formula	symmetry	system	functional	remark	result
O vacancy with 2 added F atoms near the amorphous Al2O3/amorphous InGaZnO4 interface	-	6.4 Å from interface 1 on the amorphous InGaZnO4 side	hybrid DFT (HSE06)	one site in one model; the defect moves or rebonds away from this site; a lower structure may be missing; not checked against measurements	F binding energy, positive when bound, referenced to 2 separate F_i 6.3 Å into a-InGaZnO4, E_F at the VBM of a-InGaZnO4 -4.60 eV; binding energy (positive if bound) relative to 2 separate atoms of interstitial F 6.3 Å into the amorphous InGaZnO4, Fermi level at mid-gap of amorphous InGaZnO4 0.64 eV
Ir(CO)3 adsorbed on Si-terminated IrSi(011) (axes b < a < c)	-	-	rev-vdW-DF2	-	shortest Ir–Si bond length between adsorbate and surface 2.42 Å; d_min(Ir_ads-Ir_surf) 2.77 Å; shortest C–Ir bond length between adsorbate and surface 1.97 Å; shortest O–Si bond length between adsorbate and surface 1.94 Å; maximum Ir–C bond distance in the adsorbate 2.09 Å; maximum C–O bond distance in the adsorbate 1.27 Å
beta-gallium(III) oxide	-	Hf_Ga, Wyckoff position 4i, 6-fold coordinated by O, average bond length 2.00 Å	hybrid DFT (HSE06)	a further charge may be stable; this method missed its lab check	max. stable charge state q 1 e; minimum stable charge q_min 0.00 e
polar orthorhombic (Pca21) HfO2 with Al on 6.25% of the cation sites, Y on 6.25% of the cation sites and compensating vacancies on 3.12% of the O sites	-	stress-free, one quasi-random Hf28Al2Y2O62 cell, lowest unconstrained path found for polarization reversal in 32 formula units	DFT (r2SCAN)	not checked against measurements; the polar phase is strongly distorted	switching barrier E_b 26.0 meV per formula unit
rock salt ZnO with Mg on 58.3% of the cation sites	-	stress-free, one quasi-random Mg28Zn20O48 cell	r2SCAN+rVV10	not checked against measurements	a lattice parameter 4.221 Å
Al7GaN8	#8	As_Al, chemically ordered alloy, 2a site, 4 N neighbors, mean bond length 1.90 Å	DD-RSH-CAM	-	shortest As–N bond length, q = +2 1.80 Å; As off-site displacement, q = +2 0.01 Å; shortest As–N bond length, q = 0 1.90 Å; As off-site displacement, q = 0 0.04 Å; shortest As–N bond length, q = -2 1.98 Å; As off-site displacement, q = -2 0.53 Å
CH4 on Mo(110) precovered with 0.5 ML O in threefold hollow sites, (2×1) cell	-	adsorbed without dissociation, 0.89/nm²	r2SCAN+rVV10	-	q_ads (Bader, net) -0.01 e; adsorbate-induced work function change -0.13 eV
bcc-Nb ATGB Σ3 (55-4)/(-1-18) (tilt axis [1-10])	-	-	PBEsol + Landauer transport	the same calculation in r2SCAN missed its lab check	specific resistance 0.465 fΩ m²; R̄ (incident from (55-4) grain) 46.5 %; R̄ (incident from (-1-18) grain) 47.9 %; area-normalised Landauer conductance, G/A 1.014 ×10¹⁵ S/m²
free pair of neutral copper and tantalum atoms	-	CM-frame energies, classical scattering off the repulsive wall of the lowest electronic state found	scalar-relativistic ωB97M-V	not checked against measurements	σ_m at 100 eV 4.13 Å²; σ_m at 300 eV 2.69 Å²; σ_m at 1000 eV 1.57 Å²; σ_m at 3000 eV 0.888 Å²
InGaZnO4 with an amorphous structure	-	O atom (bonded to 2 In and 1 Ga; to 2 In and 2 Ga without the defect; 3.72 Å from the defect) at interstitial H (charge +1; as a hydroxyl; nearest metals Ga at 2.3 Å, In at 2.6 Å, Ga at 2.6 Å, Zn at 2.7 Å and Ga at 2.9 Å)	DFT (r2SCAN)	not checked against measurements; a learned potential made the glass; without the cell's charged background, about 0.2 eV higher per unit of positive charge; with the core hole its sign may differ	O 1s binding energy shift without final-state effects, relative to the O average in the defect-free film 0.07 eV; initial-state O 1s core-level binding energy shift relative to the same atom in the defect-free structure -0.08 eV
polar orthorhombic (Pca21) HfO2 with Mg on 3.12% of the cation sites and compensating vacancies on 1.56% of the O sites	-	(111) film at +3% biaxial strain, one quasi-random Hf31MgO63 cell, single domain, axis 1 the long one and 3 along the polarization as counted from fluorite	r2SCAN+rVV10	not checked against measurements	C44 72 GPa; C55 43 GPa; C66 91 GPa
SnO2 (P42/mnm) with F on 1.04% of the O sites (5.7×10²⁰ cm⁻³)	-	periodic array of neutral dopants, at the undoped r2SCAN lattice, no spin-orbit coupling	TASK on r2SCAN geometries	not checked against measurements	impurity scattering potential for electrons (rms matrix element times cell volume) at q = 0.57 Å⁻¹ and 1.07 eV from the conduction band edge 75 eV Å³
Pt(MeCp)Me3 adsorbed on Ir(111), with a quarter layer of O in fcc hollows (2×2)	-	adsorbed without dissociation, 0.98/nm²	r2SCAN+rVV10	-	shortest bond from adsorbate C to surface Ir 2.26 Å; largest Pt-C bond length change, adsorbed minus free molecule 0.098 Å; maximum change in C–C bond length upon adsorption 0.060 Å; largest C-H bond length change, adsorbed minus free molecule 0.018 Å
Si2H6(a) → SiH3SiH2(a) + H(a) on the Si-terminated (10-12) face of NbSi2	-	-	harmonic transition-state theory on RPBE//rev-vdW-DF2	it probably has a faster way to split	log10 of the forward rate coefficient in s⁻¹ at 200 °C 13.0; log10 of the forward rate coefficient in s⁻¹ at 300 °C 13.1; log10 of the forward rate coefficient in s⁻¹ at 400 °C 13.1; log10 of the reverse reaction rate per site in s⁻¹ at unit coverages and 300 °C 7.1; reactive sticking coefficient at 300 °C (log10) -2.4
CuAu-I ordered GaInAs2	-	As_In, alloy with ordered site occupancies, energetically preferred defect structure taken separately for each charge	hybrid DFT (HSE06)	not checked against measurements	minimum eigenvalue of the elastic dipole tensor P(q = +2), electron chemical potential at the VBM (positive for a defect that expands the host) -5.5 eV; middle eigenvalue of the elastic dipole tensor, charge state +2, E_F at the valence band maximum (positive for lattice expansion) 1.2 eV; largest eigenvalue of the defect force-dipole tensor at charge +2, with the Fermi level at the valence band edge (positive when the defect expands the lattice) 1.2 eV
a-SiO2 slab with 4.1 surface OH per nm²	-	tricarbonyl(trimethylenemethane)ruthenium adsorbed on a full inhibitor layer of benzotriazole (bound by benzotriazole + OH* → C6H4N3* + H2O; 2.1 per nm²), 1.45 nm² periodic slab model	rev-vdW-DF2//r2SCAN+rVV10	not checked against measurements; one patch of a glass that a learned potential made; the slab has a lower form	adsorption energy for molecular (undissociated) adsorption, negative if favourable -0.71 eV